a-SiO$_2$ surface at a coverage of 4.1 OH/nm², band of the O-H stretch of hydrogen-bonded OH bonded to Si (the higher in wavenumber of 2 such; one mode per cell) at the reacting site before the step O-H* + SiH3(NiPr2) → O-SiH3* + HNiPr2, 1.5 nm² supercell by r²SCAN+rVV10 (remark: such values missed their lab check in r2SCAN+rVV10; one small patch, and a learned potential made the glass; rough for a hydrogen-bonded group) -> anharmonic wavenumber (Morse estimate) 3393 cm-1
monoclinic Hf$_{0.5}$Zr$_{0.5}$O$_2$, space group P21/c, with Y on 12.5% and W on 6.25% of cation sites, zero stress, one Hf$_{13}$Zr$_{13}$Y$_4$W$_2$O$_{64}$ special quasirandom structure (SQS) by HSE06 -> mean static permittivity (at fixed strain) 19.5, lowest principal static permittivity (at fixed strain) 15.7, middle principal static permittivity (at fixed strain) 20.4, highest principal static permittivity (at fixed strain) 22.5
theta-Al$_2$O$_3$, aluminum–oxygen divacancy (Vac$_{Al}$–Vac$_{O}$), charge -2, spin 1/2, on the Al site with 4 O at a mean 1.77 Å and the O site with 3 Al at a mean 1.83 Å, about Cs symmetry, nucleus: O with 3 Al at 1.77 to 1.89 Å, 1.86 Å from the atom with the most spin, mean of 2 alike by PBEsol on HSE06 geometries -> isotropic ¹⁷O hyperfine coupling a -20.4 MHz, axial ¹⁷O hyperfine coupling b (A∥ = a + 2b) -2.00 MHz, quadrupole coupling eQVzz/h of ¹⁷O 3.11 MHz, net spin on the atom (in its Voronoi cell) 0.018 electrons
gas-phase dissociative electron attachment e⁻ + MoEtCl3 → MoCl3 + C2H5⁻ by ωB97M-V//ωB97X-D3(BJ) (remark: not checked against measurements) -> thermochemical threshold energy at 0 K 2.37 eV
gas-phase dissociative electron attachment e⁻ + MoCl(OMe) → MoCl + OCH3⁻ by ωB97M-V//ωB97X-D3(BJ) (remark: not checked against measurements) -> thermochemical threshold energy at 0 K 2.04 eV
amorphous Ga-Zn oxide (Ga:Zn = 2:1), Ga atom (neighbours O at 1.82, 1.84 and 1.85 Å; nearest metal Ga at 2.75 Å; 1.92 Å from the defect) with the most spin in its sphere at an O vacancy holding one H (charge 0; as H on metal; the missing O was bonded to 3 Ga; nearest metals Ga at 1.6 Å, Ga at 1.9 Å, Ga at 2.1 Å, Ga at 3.6 Å and Ga at 3.6 Å) by LAK on r²SCAN geometries (remark: not checked against measurements; a learned potential made the glass; the isotropic part lacks core polarization; this form is never the stable one in HSE06) -> isotropic ⁶⁹Ga hyperfine coupling 1372 MHz, principal ⁶⁹Ga hyperfine value (smallest in size) 1305 MHz, principal ⁶⁹Ga hyperfine value (middle in size) 1307 MHz, principal ⁶⁹Ga hyperfine value (largest in size) 1504 MHz
gas-phase dissociative electron attachment e⁻ + Si(NEt2) → Si⁻ + NEt2 by r²SCAN-D4//ωB97X-D3(BJ) (remark: not checked against measurements) -> thermochemical threshold energy at 0 K 2.21 eV
amorphous In-Ga-Zn-O (In:Ga:Zn = 3:1:1), In atom (bonded to 5 O; to 6 O without the defect; 2.49 Å from the defect) at an O vacancy (charge +2; the missing O was bonded to 4 In; nearest metals In at 2.3 Å, In at 2.4 Å, In at 2.5 Å, In at 2.6 Å and In at 3.6 Å) by HSE06 on r²SCAN geometries (remark: such values missed their lab check, which had only other elements; a learned potential made the glass) -> quadrupole coupling C_Q of ¹¹⁵In 249 MHz
the gas-phase reaction Cr(CO)5(CNMe) → Cr(CO)4(CNMe) + CO, CNMe: methyl isocyanide by ωB97M(2)//PBE0-D3(BJ) (remark: this method missed its lab check) -> bond dissociation enthalpy at 298 K 185.0 kJ/mol
gas-phase dissociative electron attachment e⁻ + MoCpCl(CO)2 → MoCl(CO)2 + Cp⁻ by PBE0-D3(BJ)//ωB97X-D3(BJ) (remark: not checked against measurements; a ground state's spin is unsure) -> thermochemical threshold energy at 0 K 2.18 eV
the gas-phase ion-pair formation e⁻ + Mo(iPr)F5 → Mo(iPr)F4⁺ (as loosely held pieces) + F⁻ + e⁻ by ωB97M-V//ωB97X-D3(BJ) (remark: not checked against measurements; a ground state's spin is unsure; DFT may falsely share the charge between the ion's pieces) -> thermochemical threshold energy at 0 K 8.42 eV
4H-SiC(000$\bar{1}$) with hydrogen surface termination, neutral As atom on Si's site, 0.98 nm² surface cell by rev-vdW-DF2//r²SCAN+rVV10 (remark: r2SCAN+rVV10 missed its lab check; a state is metallic, and so sensitive to the k-mesh) -> segregation energy from the sixth atomic layer to the fourth atomic layer (negative if favourable) 0.06 eV
electron-impact cracking of GeF(NH$_2$)$_3$ gas to GeF(NH$_2$)$_2$⁺ + NH$_2$ + 2e⁻ by B2GP-PLYP-D3(BJ)//ωB97X-D3(BJ) (remark: not checked against measurements) -> thermochemical threshold energy at 0 K 10.85 eV
(110)-oriented silicon in which every top surface atom carries one H atom, etch step (*Si)(*SiH)2SiCl + HCl(g) → (*Si)(*SiH)SiCl2 + *SiH2 (HCl breaking the Si-Si chain bond), 1.25 nm² supercell by r²SCAN+rVV10 (remark: its k-points omit Γ, so the gap may be too wide) -> highest occupied level of the slab (before the step, relative to vacuum) -5.47 eV, lowest unoccupied level of the slab (before the step, relative to vacuum) -3.39 eV
single zinc adatom on suspended monolayer TiS$_2$ (1T polytype) without defects, at the saddle point for penetration through the sheet by r²SCAN+rVV10 -> distance from the sheet's mid-plane 0.00 Å, Bader charge of Zn 0.74 e, shortest Zn-S distance 2.21 Å, shortest Zn-Ti distance 2.48 Å, deformation energy of the sheet 3.51 eV
zincblende AlAs (F$\bar{4}$3m, no. 216), Si interstitial by r²SCAN with HSE06 band edges (remark: a lower state may be missing; a charge may not be stable) -> lowest stable charge -1 e
SiHF* → SiH* + F* step on the Si-terminated PtSi(011) slab (axes b < a < c) by optB88-vdW//rev-vdW-DF2 (remark: the same calculation in rev-vdW-DF2 missed its lab check) -> activation barrier from the adsorbed reactant 0.66 eV
beta-Ga$_2$O$_3$ (C2/m, no. 12), Co interstitial by r²SCAN with HSE06 band edges (remark: a lower state may be missing; a further charge may be stable; the carriers may be the host's own; a charge may not be stable) -> highest stable charge 4 e
dissociation of adsorbed H$_2$ into 2 H adatoms on Mo(110) with (CH$_3$)$_3$CN preadsorbed at 2.9 nm⁻², 1.75 nm² surface supercell by rev-vdW-DF2 (remark: this method missed its lab check on clean surfaces' barriers; the clean surface's cell may differ in width) -> energy of the transition state less that on the clean surface, both relative to the gas 0.02 eV
a (100) superlattice of rutile TiO2 and ZrO2, 3 and 3 cation planes in turn, stress-free, space group P2, the ideal rutile cell's axes, single domain at 0 K and fixed strain by LDA (remark: the same calculation in r2SCAN+rVV10 missed its lab check; the cell is polar, so this may be a frozen ferroelectric's response; undoped rutile TiO2 comes out much too soft) -> mean static permittivity 43.4, static permittivity normal to the layers 44.1, static permittivity along a 44.1, static permittivity along b 49.0, static permittivity along c 37.2
H$_2$O* + I* → HI* + OH* on Si-terminated RhSi(011) (MnP-type, b < a < c) by rev-vdW-DF2 (remark: the saddle is mainly another motion than the bond's breaking) -> O-H distance in the transition state (breaking bond) 1.94 Å, H-I distance in the transition state (forming bond) 1.66 Å, magnitude of the transition state's imaginary frequency (rigid slab) 17 cm-1, net Bader charge on the adsorbate in the transition state -0.74 e, zero-point correction to the forward barrier -0.13 eV
F in place of one Si atom in the top plane of the Si-terminated hexagonal MoSi2(10-11) surface, optimized geometry has F off its nominal site by RPBE on rescaled rev-vdW-DF2 geometries (remark: the same calculation in rev-vdW-DF2 missed its lab check on pure metals; metastable, as the impurity lies lower away from the site) -> substitution energy (F taken from gaseous HF minus ½ H2, Si returned to solid Si) 0.61 eV, segregation energy (from the like site 4.5 Å deep, negative if this site is favored) -3.05 eV
Al(N(CH$_3$)$_2$)2Cl surface species on the (Al,Co)-terminated CoAl(110) facet by RPBE//rev-vdW-DF2 (remark: the same calculation in rev-vdW-DF2 missed its lab check) -> adsorption energy (negative if bound) -0.98 eV, formation energy (against Al(s), CH4(g), NH3(g), HCl(g) and H2(g)) 2.21 eV
gas-phase dissociative electron attachment e⁻ + GeMe2I → GeMeI + CH3⁻ by B2GP-PLYP-D3(BJ)//ωB97X-D3(BJ) (remark: not checked against measurements) -> thermochemical threshold energy at 0 K 1.78 eV